First-principles data

[r2SCAN+rVV10 + SOC] substitutional Mo on the Hf site in freestanding 1T-HfS2 monolayer (remark: such values missed their lab check): trap level Et − Ev (+2/+1) = -0.35 eV, trap depth Ec − Et (+2/+1) = 1.91 eV, (+2/+1) charge transition level relative to the vacuum level = -6.99 eV, trap level Et − Ev (+1/0) = 0.08 eV, trap depth Ec − Et (+1/0) = 1.48 eV, (+1/0) charge transition level relative to the vacuum level = -6.56 eV
[HSE06 on r2SCAN geometries] amorphous indium gallium zinc oxide with an atomic ratio of In:Ga:Zn = 1:1:4, O atom (bonded to 4 Zn; 3.35 Å from the defect) at an O vacancy holding two H (charge 0; as two H on metals; the missing O was bonded to 1 Ga and 2 Zn; nearest metals Zn at 1.8 Å, Zn at 1.9 Å, Ga at 2.4 Å, Zn at 3.3 Å and Ga at 3.3 Å) (remark: such values missed their lab check; a learned potential made the glass): nuclear quadrupole coupling constant C_Q of ¹⁷O = -1.86 MHz
[transition-state theory on rev-vdW-DF2//r2SCAN+rVV10] amorphous Si2N2O (1.7 NH2/nm², 3.4 OH/nm², 3.4 NH/nm²), reaction N-H* + MoCl5 → N-MoCl4* + HCl at a full inhibitor layer of (dimethylamino)trimethylsilane (bound by SiMe3(NMe2) + H* → SiC3H9* + C2H7N; 2.5 per nm²), less one molecule per cell,, 1.18 nm² cell, gas at 10 Pa (remark: not checked against measurements; its edge-sharing tetrahedra may be unusually reactive; one patch of a glass that a learned potential made; the slab has a lower form; with estimated vibrations): base-10 logarithm of the unimolecular rate constant from the adsorbed state in s⁻¹ at 400 °C = 4.3
[transition-state theory on ωB97M-V//r2SCAN+rVV10] (3 NH2 + 1 NH3) per 4 top Al atoms on AlN(0001), reaction N-H* + HfCp(NMe2)3 → N-Hf(NMe2)3* + CpH (HfCp(NMe2)3 = (cyclopentadienyl)tris(dimethylamido)hafnium), 1.00 nm² cell, gas at 10 Pa (remark: r2SCAN+rVV10 missed its lab check on sticking probabilities; a lower path may exist; the polar slab has an unscreened field; with estimated vibrations): base-10 logarithm of the unimolecular rate constant from the adsorbed state in s⁻¹ at 250 °C = -23.7
[CCSD(T)//ωB97X-D3(BJ)] appearance of F⁺ from gaseous WF5 under electron impact (co-products: WF4 + 2 e⁻) (remark: not checked against measurements): thermochemical threshold at 0 K = 21.87 eV
[r2SCAN] L12 scandium trialuminide, substitutional Mn impurity at the Sc site (MnSc) (remark: not checked against measurements): trace of the relaxation volume tensor = -6.4 Å^3, site-projected magnetic moment at the solute, μ_solute = 3.5 μ_B, defect-induced magnetic moment change ΔM = 3.6 μ_B, biaxial strain coefficient of the formation energy, (001) plane, tensile strain positive = 60 meV/%, slope of defect formation energy vs. axial tensile strain, uniaxial stress in the [100] direction = 25 meV/%
[r2SCAN] InGaZnO4 (amorphous), H atom (neighbours Ga at 1.63 Å (which has 4 O), In at 2.24 Å (5 O); nearest O at 2.49 and 2.52 Å) at an O vacancy holding one H (charge -1; as H on metal; the missing O was bonded to 2 Ga and 1 Zn; nearest metals In at 2.0 Å, In at 2.1 Å, In at 2.4 Å, Ga at 2.8 Å and Ga at 3.5 Å) (remark: such values missed their lab check, which had only other elements; a learned potential made the glass; it may ionize in a larger cell; metals trap two of the electrons, and in HSE06 such forms are almost never as stable as charge +1): ²H quadrupolar coupling constant (C_Q) = 0.048 MHz, asymmetry parameter η of the electric field gradient tensor = 0.27
[PBEsol] Si(001)-(2×1):H surface (termination intact outside the sites involved), band of the antisymmetric C-H stretch of CH3 bonded to Ge (2 modes per cell) at the reacting site after the step SiH3CH3(g) → SiH3* + CH3* (at the two atoms of one dimer (bare Ge and bare Ge)), 2.4 nm² cell (remark: not checked against measurements; the product may have lower forms; rough, from few k-points): integrated IR absorption intensity per cell, summed over both in-plane polarisations = 1.4 km/mol